W₂CSi(112̄0) surface (P6̄m2), t_film = 10.4 Å
functional: DFT (PBEsol)
work function Φ: 4.56 eV

ZnSnS₃ (R3c), neutral V_Zn, calculated in a cell of 30 atoms
functional: PBEsol+D3(BJ)
remark: doubtful: the moment doesn't fit the electron count, so bands are partly filled on this k-mesh
net spin magnetization integrated over the cell: 1.589 μ_B
maximum spin magnetic moment on a single atom: 0.128 μ_B

C54 TiGe₂(010) surface (Fddd), t_film = 4.3 Å
functional: vdW-DF2
electronic density of states near the Fermi level (within about 0.2 eV): 0.711 states/eV per atom

pilsenite (Bi₄Te₃) (R3̄m), (112̄0) surface, t_film = 8.9 Å
functional: SevenNet-l3i5 (machine-learned potential)
surface formation energy: 0.27 J m-2

TiVO₄ (P4̄2₁m)
functional: WC
electronic density of states near the Fermi level (within about 0.4 eV): 0.388 states/eV per atom
DOS spin polarization near EF: 95.10 %
maximum spin magnetic moment on a single atom: 0.956 μ_B

C(110) surface (Fd3̄m), d_slab = 6.3 Å, hydrogen termination
functional: hybrid DFT (HSE06)
electron affinity (EA): 0.95 eV

Cu₃SbSe₄(100) surface (I4̄2m), t_film = 8.4 Å
functional: DFT (r2SCAN)
calculated Eg: 0.00 eV
experiment: bulk Cu3SbSe4 (I-42m): band gap 0.31 eV (298 K)

CdZn2Te3 (P3m1), (11-20) surface, 8.7 Å film
functional: PBE0@PBE
ionization energy: 6.05 eV

ZrTiN (Pmn21), (100) surface, 7.8 Å film
functional: DFT (LDA)
mean nearest-neighbor separation: 2.036 Å
distance between the top and bottom atomic planes of the slab: 6.220 Å
min. internuclear distance: 1.921 Å

ordered Ge₀.₂₅Si₀.₇₅(112̄0) surface (R3m), d_slab = 7.8 Å, hydrogen termination
functional: HSE06@PBE
calculated Eg: 1.83 eV

Cu2ClBr (P213)
functional: DFT (LDA)
cell length a: 6.503 Å

corundum-type In₂O₃(0001) surface (R3̄c), t_film = 12.1 Å
functional: DFT (PBEsol)
calculated Eg: 1.30 eV
experiment: bulk In2O3 (corundum (α), R-3c): optical gap 3.7 eV

ordered W₀.₄Mo₀.₆S₀.₆Se₁.₄ (Cm), 2D form, 2L
functional: r²SCAN+D3(BJ)
cleavage energy: 0.46 J m-2

Ge(101̄1) surface (P6₃/mmc), t_film = 9.3 Å
functional: DFT (PBEsol)
mean nearest-neighbor separation: 2.791 Å
distance between the top and bottom atomic planes of the slab: 7.596 Å
min. internuclear distance: 2.729 Å

Sc₂ZnPb(110) surface (P4/mmm), t_film = 4.9 Å
functional: PET-OMAD-S (machine-learned potential)
surface formation energy: 0.89 J m-2

Ti₃SeS₂(010) surface (Cm), t_film = 9.8 Å
functional: DFT (PBEsol)
electronic density of states near the Fermi level (within about 0.2 eV): 0.801 states/eV per atom